Calculated properties

With HSE06-D3(BJ)//r2SCAN+rVV10, we obtain for the reaction O-H* + (O)2Ta(NMe2)3* → (O)3Ta(NMe2)2* + HNMe2 (later ligand exchange; following O-H* + Ta(NMe2)5 → O-Ta(NMe2)4* + HNMe2 and then O-H* + O-Ta(NMe2)4* → (O)2Ta(NMe2)3* + HNMe2; the grafted Ta is bonded to two O and one OH of the surface) on hydroxylated α-Al2O3(0001) (15.3 bridging OH nm⁻²) (simulation cell of area 1.37 nm²) an E_LUMO − E_vac of the slab after reaction, with any gaseous byproduct removed of -1.02 eV.